Calculated properties

transition-state theory on HSE06-D3(BJ)//r2SCAN+rVV10 run on amorphous SiO2 with 4.1 OH per 100 Å² of surface, tricarbonyl(cycloheptatriene)molybdenum adsorbed on a full inhibitor layer of bis(dimethylamino)dimethylsilane (bound by SiMe2(NMe2)2 + H* → SiC4H12N* + C2H7N; 2.1 per nm²), less one molecule per cell,, lateral cell area 1.45 nm², under 10 Pa of gas (remark: not checked against measurements; one patch of a glass that a learned potential made; the reference layer relaxed to a lower form; the slab has a lower form; with estimated vibrations) finished: log10 of the equilibrium fractional coverage by the intact molecule, ignoring reactions (250 °C) = -6.6
transition-state theory on rev-vdW-DF2//r2SCAN+rVV10 run on bare W(110), 1,2,4-triazole adsorbed, 1.13 nm² cell, gas at 10 Pa (remark: this method missed its lab check on desorption) finished: log10 of the equilibrium fractional coverage by the intact molecule, ignoring reactions (250 °C) = 0.0
transition-state theory on HSE06-D3(BJ)//r2SCAN+rVV10 run on amorphous Si3N4 with surface densities of 4.3 NH2 and 4.3 NH per nm², HfI4 adsorbed on a full inhibitor layer of butanal (bound by butanal → C4H8O*; 0.9 per nm²), lateral cell area 1.16 nm², under 10 Pa of gas (remark: not checked against measurements; one patch of a glass that a learned potential made; the slab has a lower form; with estimated vibrations) finished: log10 of the equilibrium fractional coverage by the intact molecule, ignoring reactions (250 °C) = 0.0